Simulation summary

At the r2SCAN+rVV10 level, Tl2CdCl4 in Pbam shows an elastic stiffness C44 of 9.7 GPa, an elastic stiffness C55 of 13.7 GPa and an elastic stiffness C66 of 11.7 GPa. According to r2SCAN+rVV10, Cl8 Cu1 H2 Pu1 in P-1 has a Cu-projected spin moment magnitude from a calculation with spin-orbit coupling of 0.57 μ_B, a Pu-projected spin moment magnitude from a calculation with spin-orbit coupling of 3.69 μ_B and a net μ_spin (SOC) of 2.87 μB per formula unit. According to r2SCAN+rVV10, Cs2 Hf1 La2 Se6 in C2/m has an average Bader charge of Cs of 0.80 e, an average Bader charge of La of 1.84 e, an average Bader charge of Hf of 2.14 e and an average Bader charge of Se of -1.24 e. At the r2SCAN level, Au1 Pt1 Sr4 in P4/mmm shows a calculated Eg (with SOC) of 0.00 eV.